First-principles data

crystal	case	functional	remark	⁶⁷Zn C_Q [MHz]	asymmetry parameter η of the electric field gradient tensor
InGaZnO$_4$ (amorphous)	Zn atom (bonded to 4 O; 2.31 Å from the defect) at interstitial H (charge -1; as a hydroxyl; nearest metals Zn at 2.3 Å, Ga at 2.3 Å, Ga at 2.5 Å, Ga at 2.6 Å and Zn at 2.9 Å)	DFT (r2SCAN)	such values missed their lab check; a learned potential made the glass; it may ionize in a larger cell; metals trap two of the electrons, and in HSE06 such forms are almost never as stable as charge +1	-15.7	0.16